Calculated properties

When an unsupported 1.09-nm-thick nanosheet with (110) faces, made of TaN (#225) (7 atomic layers, 300 K, current along [001]) is calculated with r²SCAN (remark: not checked against measurements; magnetic here, unlike the bulk, perhaps spuriously), the conductance per unit width in the ballistic limit is 10.8 G₀/nm, the ballistic Landauer conductance per cross-sectional area G/A is 0.768 ×10¹⁵ S/m², the ratio of ballistic conductance per cross-sectional area to that of the bulk is 0.517, the conductivity ratio σ/σ<sub>bulk</sub> assuming equal, constant relaxation times is 0.271 and the percentage of ballistic conductance carried by majority-spin electrons is 49 %. When a free-standing 2.99 nm thick (111) film of HfN (Fm-3m) (23 atomic layers, both faces Hf-terminated, 300 K, current along [10-1]) is calculated with RPBE on rescaled r2SCAN geometries (remark: not checked against measurements; a slightly lower magnetic state may exist), the conductance per unit width in the ballistic limit is 27.3 G₀/nm, the ballistic Landauer conductance per cross-sectional area G/A is 0.699 ×10¹⁵ S/m², the ratio of ballistic conductance per cross-sectional area to that of the bulk is 0.618 and the conductivity ratio σ/σ<sub>bulk</sub> assuming equal, constant relaxation times is 0.352. When an unsupported 1.79-nm-thick nanosheet with (001) faces, made of PtSi (#62) (24 atomic layers, both faces Si-terminated and cut 0.66 Å above the next Pt layer, 300 K, current along [100]) is calculated with RPBE on rescaled r2SCAN geometries (remark: not checked against measurements), the conductance per unit width in the ballistic limit is 7.94 G₀/nm, the ballistic Landauer conductance per cross-sectional area G/A is 0.341 ×10¹⁵ S/m², the ratio of ballistic conductance per cross-sectional area to that of the bulk is 0.785 and the conductivity ratio σ/σ<sub>bulk</sub> assuming equal, constant relaxation times is 0.638. When an unsupported 1.11-nm-thick nanosheet with (110) faces, made of TaC (#225) (7 atomic layers, 300 K, current along [001]) is calculated with PBEsol on rescaled r2SCAN geometries (remark: not checked against measurements), the ballistic conductance per unit width at E − E<sub>F</sub> = -0.2 eV is 10.5 G₀/nm, the ballistic conductance per unit width at E − E<sub>F</sub> = -0.1 eV is 9.93 G₀/nm, the ballistic conductance per unit width at E − E<sub>F</sub> = +0.1 eV is 10.7 G₀/nm and the ballistic conductance per unit width at E − E<sub>F</sub> = +0.2 eV is 10.9 G₀/nm.